First-principles data

SrSc₂Se₄ [#63] | r2SCAN+rVV10 | volume 24.5 Å³/atom
Sr2ZnGa3Ge4 [P-4m2] | r2SCAN | volume 21.4 Å³/atom
TiTa4S8 [P63/mmc] | r2SCAN | volume 18.3 Å³/atom
YInAl [#187] | r2SCAN | volume 23.0 Å³/atom
MgMnRu4Ga2 [P4/mmm] | r2SCAN | volume 13.6 Å³/atom
CaPd₂P [#62] | r2SCAN | volume 17.3 Å³/atom
CsAl₃S₅ [#14] | r2SCAN+rVV10 | volume 25.9 Å³/atom
Pd₂Pt₉Sb [#123] | r2SCAN | volume 15.6 Å³/atom
NH4CH2NS2 [Pca21] | r2SCAN+rVV10 | volume 10.8 Å³/atom
YNiAs₂ [#129] | r2SCAN | volume 18.3 Å³/atom
ordered CuGe₀.₅Si₀.₅Te₂ [#42] | r2SCAN+rVV10 | volume 27.1 Å³/atom
ScMgAuGa [#216] | r2SCAN | volume 18.2 Å³/atom